Computed values

1. amorphous indium gallium zinc oxide with an atomic ratio of In:Ga:Zn = 3:1:2, O atom (of a hydroxyl; neighbours Zn at 1.94 Å (which has 4 O), Zn at 2.11 Å (4 O), In at 2.30 Å (6 O); H at 0.975 Å; 0.98 Å from the defect) at interstitial H (charge +1; as a hydroxyl; nearest metals Zn at 2.3 Å, Zn at 2.5 Å, Zn at 2.5 Å, In at 2.6 Å and In at 2.7 Å), 1 eV broadening applied, energy calibrant: measured ZnO peak: r2SCAN with a full core hole (remark: such values missed their lab check; a learned potential made the glass) O K-edge absorption threshold (taken at a cross-section of 0.25 Mb) 533.86 eV, center of gravity of the O K-edge absorption from 528 to 548 eV 539.23 eV, oxygen K-edge absorption peak energy (1st of 3 peaks) 535.9 eV, O K-edge photoabsorption peak location (no. 2 of 3) 537.2 eV, E_peak (O K-edge absorption, peak 3 of 3) 539.3 eV
2. gaseous WF5(OH), name: pentafluoro(hydroxo)tungsten: PBE0-D3(BJ)//ωB97X-D3(BJ) (remark: not checked against measurements) vertical ionization potential 13.56 eV, adiabatic ionization energy 11.83 eV, electron affinity at the fixed neutral geometry 2.00 eV, electron affinity E(optimized neutral) − E(optimized anion) 2.60 eV, anion VDE 3.32 eV
3. bare Si(100), with buckled dimers (p(2×2)), C atom (bonded to 3 F and C) of intact adsorbed CF3COOH, coverage 0.85 per nm²: PBEsol ΔSCF on r2SCAN+rVV10 geometries (remark: at best metastable, as a reacted form is lower; less sure, as electrons probably drifted into a level that the hole pulls down) C 1s binding energy (referenced to the vacuum level of the adsorbate-free surface, calibrated to one measured line) 296.53 eV
4. Cl substituting for Cu at the (101)[010] symmetric tilt grain boundary in θ-CuAl2, 4.34 solute atoms per nm²: LAK + Landauer transport (remark: the same calculation in r2SCAN missed its lab check on pure metals' clean boundaries; a lower structure of the clean boundary exists; the solute changed the boundary's structure) additional specific resistance due to the solute 0.307 fΩ m², AR 0.984 fΩ m², mean electron reflectance 48.5 %, Landauer–Büttiker conductance per unit area 0.4929 ×10¹⁵ S/m²
5. clean (110) surface of molybdenum, reaction [C4H9S]* + GaCl3 → Cl* + [C4H9S]GaCl2* at a full inhibitor layer of butanethiol (bound by BuSH → C4H9S* + ½ H2; 5.9 per nm²), less one molecule per cell,, at a gas pressure of 10 Pa, in a 1.54 nm² simulation cell: transition-state theory on rev-vdW-DF2//r2SCAN+rVV10 (remark: not checked against measurements; from a constrained structure, not a true saddle; the top may be a constrained point on the way into the layer; with estimated vibrations) log10 of the surface reaction rate constant relative to the adsorbed state, k in s⁻¹, T = 250 °C 6.5
6. wurtzite GaN with Ca on 12.5% of the cation sites and Sn on 12.5% of the cation sites, stress-free, one quasi-random Ga36Ca6Sn6N48 cell: r2SCAN+rVV10 mean basal-plane Born effective charge of Ga (⊥ c) 2.69 e, average Born effective charge of Ga along the c axis 2.78 e, mean basal-plane Born effective charge of Sn (⊥ c) 3.25 e, average Born effective charge of Sn along the c axis 3.41 e, mean basal-plane Born effective charge of Ca (⊥ c) 2.13 e, average Born effective charge of Ca along the c axis 2.22 e
7. Si adatom on a freestanding 2H-WS2 monolayer: dielectric-dependent range-separated hybrid r2SCAN (remark: such values missed their lab check) transition level ε(1+/2+) measured from the VBM 0.46 eV, transition level ε(1+/2+) measured down from the CBM 2.47 eV, vacuum-aligned ε(+2/+1) -5.97 eV, transition level ε(0/1+) measured from the VBM 1.23 eV, transition level ε(0/1+) measured down from the CBM 1.70 eV, vacuum-aligned ε(+1/0) -5.20 eV
8. the gas-phase dissociative ionization e⁻ + ZrCp2Me2 → ZrCpMe2 + Cp⁺ + 2 e⁻: B2GP-PLYP-D3(BJ)//ωB97X-D3(BJ) (remark: not checked against measurements) thermochemical onset at 0 K 12.74 eV
9. ionizing collision of an electron with a free CHClI molecule producing CHI + Cl⁺ + 2e: B2GP-PLYP-D3(BJ)//ωB97X-D3(BJ) (remark: not checked against measurements; a ground state's spin is unsure) thermochemical onset at 0 K 16.62 eV
10. gas-phase reaction Hf(CH3O)(MeCp)2(CH3) + C6H5OH → Hf(OC6H5)(CH3O)(MeCp)2 + CH4, second reactant: a molecular model of a phenolic hydroxyl; surface modeled: an oxidised carbon mask, or a resist: ωB97X-D3(BJ) ΔS‡(298 K, 1 bar) relative to separated reactants on the singlet surface -202.8 J/(mol K), change in zero-point energy on going from the free reactants to the singlet transition state -4.8 kJ mol⁻¹
11. an isolated pair of neutral Ar and Sb atoms, lowest electronic state found, head-on collision, by centre-of-mass energy: scalar-relativistic LDA (remark: not checked against measurements) apsis of the collision at 1 eV 2.503 Å, apsis of the collision at 3 eV 2.058 Å, apsis of the collision at 10 eV 1.723 Å, apsis of the collision at 30 eV 1.439 Å, apsis of the collision at 100 eV 1.121 Å, apsis of the collision at 300 eV 0.840 Å
12. iPr-dad adsorbed on Ni(111), iPr-dad: 1,4-diisopropyl-1,4-diazabutadiene: rev-vdW-DF2 nearest-neighbour N_ads–Ni_surf distance 1.91 Å, nearest-neighbour C_ads–Ni_surf distance 2.04 Å, longest C-C bond length in the adsorbate 1.53 Å, longest C-N bond length in the adsorbate 1.50 Å
13. amorphous SiO2 with a methylated surface, used as a model of SiOCH, having 2.8 Si-CH3 and 1.4 OH per square nanometer, reaction HCOOH → CH2O2(CH3)* (in which the surface's Si-C bond parts, with what it took from the surface in brackets), at a gas pressure of 10 Pa, in a 1.45 nm² simulation cell: transition-state theory on HSE06-D3(BJ)//r2SCAN+rVV10 (remark: r2SCAN+rVV10 missed its lab check on sticking probabilities; one patch of a glass that a learned potential made; the slab may have a lower form; with estimated vibrations) log10 of the surface reaction rate constant relative to the adsorbed state, k in s⁻¹, T = 250 °C -19.4
14. gaseous HfCp(NMe2)⁻, doublet, anion of: (cyclopentadienyl)(dimethylamido)hafnium: B2GP-PLYP-D3(BJ)//ωB97X-D3(BJ) (remark: spin-contaminated) electronic energy of the S = 3/2 state relative to the S = 1/2 state 0.52 eV
15. SiI3N(C(CH3)(NCH3))(CH3)* → SiI2N(C(CH3)(NCH3))(CH3)* + I* on the Si-terminated NiSi2(111) surface: RPBE//rev-vdW-DF2 (remark: not checked against measurements; a lower, chelated state may have been missed) reaction energy with each species adsorbed separately -1.24 eV
16. low-density amorphous InGaZnO4 (5.53 g/cm³), In atom (bonded to 6 O; 3.80 Å from the defect) at an O vacancy (charge 0; the missing O was bonded to 3 In; nearest metals In at 1.8 Å, In at 2.3 Å, In at 2.3 Å, Ga at 3.6 Å and Zn at 3.6 Å): HSE06 on r2SCAN geometries (remark: such values missed their lab check, which had only other elements; a learned potential made the glass) ¹¹⁵In quadrupolar coupling constant C_Q -201 MHz
17. surface reaction CHCHCHCH(a) → CHCHCCH(a) + H(a) on the Si termination of hexagonal MoSi2(10-11): r2SCAN+rVV10//rev-vdW-DF2 (remark: the same calculation in rev-vdW-DF2 missed its lab check) transition-state energy relative to the adsorbed reactant 0.81 eV
18. amorphous HfO2 with 6.7 OH/nm², reaction Hf(NMe2)4 → HfC8H24N4(H)* (in which the surface's O-H bond parts, with what it took from the surface in brackets; Hf(NMe2)4 = tetrakis(dimethylamido)hafnium) at a full inhibitor layer of methoxytrimethylsilane (bound by SiMe3(OMe) + H* → SiC3H9* + CH4O; 2.5 per nm²), less one molecule per cell,, at a gas pressure of 10 Pa, in a 1.19 nm² simulation cell: transition-state theory on HSE06-D3(BJ)//r2SCAN+rVV10 (remark: not checked against measurements; from a constrained structure, not a true saddle; one patch of a glass that a learned potential made; the product can fall back, so it assumes a further step that takes 1 s; with estimated vibrations) log10 of the net turnover frequency in s⁻¹ at 150 °C, neglecting competing reactions -5.1, log10 of the net turnover frequency in s⁻¹ at 250 °C, neglecting competing reactions -8.1, log10 of the net turnover frequency in s⁻¹ at 350 °C, neglecting competing reactions -10.2
19. Σ9(221)[1-10] STGB in CsCl-type NiAl with Ni substituted for Al, 1.35 solute atoms/nm²: LAK + Landauer transport (remark: the same calculation in r2SCAN missed its lab check on pure metals' clean boundaries; a lower structure may exist; may not be converged) additional specific resistance due to the solute 0.070 fΩ m², AR 1.25 fΩ m², mean electron reflectance 56.9 %, Landauer–Büttiker conductance per unit area 0.4563 ×10¹⁵ S/m²
20. Ni incorporated on an interfacial Al lattice site in a commensurate NiAl(110)/Ru(0001) heterostructure, one antisite atom in 0.93 nm², cells matched 8:15 at the surfaces, in-plane twist 30°, Ru strains -0.2% and -2.2%: RPBE (remark: the same calculation in r2SCAN missed its lab check; an idealized interface, with no sites tried inside the Ru; the conductor would break within itself first) ΔW_sep per antisite (Rice–Wang), antisite on the NiAl fracture surface, negative if embrittling 0.21 eV
21. amorphous indium zinc oxide with an atomic In:Zn ratio of 1:3, In atom (bonded to 6 O at 2.10 to 2.63 Å), quenched structure 3, no defects: LAK on r2SCAN geometries (remark: such values missed their lab check, which had only other elements; a learned potential made the glass) ¹¹⁵In quadrupolar coupling constant C_Q 236 MHz
22. indium phosphide, B incorporated on the In sublattice (B_In), q = 0: DFT-r2SCAN (remark: such values missed their lab check, which had only other elements; one k-point can split like atoms by about 0.3 eV) initial-state contribution to the P 2p XPS binding-energy shift from the pristine crystal, averaged over 4 atoms 2.1 Å from the defect centre 0.37 eV, initial-state contribution to the In 3d XPS binding-energy shift from the pristine crystal, averaged over 11 atoms 4.0 Å from the defect centre 0.10 eV
23. the gas-phase dissociation Ru(Me-amd)2(CO)⁺ → Ru(Me-amd)(CO) + Me-amd⁺ (rearranged), Me-amd: N,N'-dimethylacetamidinato: ωB97M-V//ωB97X-D3(BJ) (remark: not checked against measurements) energy of dissociation at 0 K 5.27 eV
24. pristine platinum (111) surface, one impact of a neutral 14.3 eV Xe atom, incident angle 45° (0° = normal), undeflected path 1.37 Å from one Pt and 0.74 Å from a second, both in the top layer, sample at 0 K, depths referenced to the topmost host atom, negative outward: r2SCAN molecular dynamics (remark: one trajectory, not a mean) E_kin of the slab at 83.8 fs 1.22 eV, E_kin of the slab at 91.5 fs 2.89 eV, E_kin of the slab at 147.8 fs 2.81 eV, E_kin of the slab at 202.4 fs 2.29 eV, E_kin of the slab at 238.6 fs 1.96 eV, E_kin of the slab at 293 fs 2.22 eV
25. polar orthorhombic (Pca21) HfO2 with Al on 6.25% of the cation sites and compensating vacancies on 1.56% of the O sites, (111) film at 0% biaxial strain, one quasi-random Hf30Al2O63 cell: r2SCAN+rVV10 V per cation 32.81 Å³, mean polar displacement of the anions from their fluorite sites 0.242 Å, average in-plane normal stress, (σ_1 + σ_2)/2, tension positive -0.4 GPa
26. a free-standing (11-20) film of 10 cation layers cut from wurtzite (P63mc) AlN, with 1 H2O taken up on each face per 27 Å² cell: LDA on r2SCAN+rVV10 geometries (remark: not checked against measurements; sensitive to the arrangement of H) magnitude of the vacuum potential step across the slab 0.00 eV
27. IrH(PF3)3* → IrH(PF3)2* + PF3* on Si-terminated IrSi(011) (b < a < c): RPBE//rev-vdW-DF2 transition-state energy relative to the adsorbed reactant 0.82 eV
28. monoclinic (P21/c) Hf0.5Zr0.5O2 with Cr on 6.25% of the cation sites and compensating vacancies on 1.56% of the O sites, stress-free, one quasi-random Hf15Zr15Cr2O63 cell: DFT-HSE06 (remark: not checked against measurements) theoretical bandgap (counting any defect levels) 4.08 eV
29. amorphous indium gallium zinc oxide with an atomic ratio of In:Ga:Zn = 2:3:1, O atom (bonded to 3 Ga; 3.64 Å from the defect) at an O vacancy holding one H (charge -1; as H on metal; the missing O was bonded to 1 In, 2 Ga and 1 Zn; nearest metals Zn at 1.5 Å, Ga at 1.8 Å, Ga at 2.1 Å, Zn at 2.6 Å and In at 3.6 Å): DFT-r2SCAN (remark: such values missed their lab check; a learned potential made the glass; metals trap two of the electrons, and in HSE06 such forms are almost never as stable as charge +1) ¹⁷O NMR quadrupolar coupling parameter C_Q 5.04 MHz, quadrupolar asymmetry parameter η_Q 0.88
30. bare Ru(0001), full inhibitor layer of 1-hexyne (bound by BuCCH → C6H9* + ½ H2), 1.57 nm² cell, 6.3 molecules per nm²: r2SCAN+rVV10 electronic work function (eWF) 3.33 eV
31. pristine cobalt (0001) substrate, Cl atom (bonded to 3 Co of the surface; one of 2 alike) of reacted Cl2 (split into 2 × Cl (on Co)), adsorbed at a surface density of 1.19 × 10¹⁴ per cm²: r2SCAN+rVV10 (remark: other products may be lower) closest Cl–Co contact distance to the surface 2.33 Å, Cl-Co bond length to surface (max) 2.34 Å, vertical distance above the highest heavy atom of the adsorbate-free surface 1.9 Å
32. gaseous GeH3(OH), name: hydroxygermane: binary-encounter-Bethe (BEB) theory on Hartree-Fock orbitals with an ωB97M-V threshold (remark: not checked against measurements) total ionization cross section at an incident electron energy of 100 eV 5.89 Å², total ionization cross section at an incident electron energy of 200 eV 4.67 Å², total ionization cross section at an incident electron energy of 500 eV 2.74 Å², total ionization cross section at an incident electron energy of 1000 eV 1.66 Å²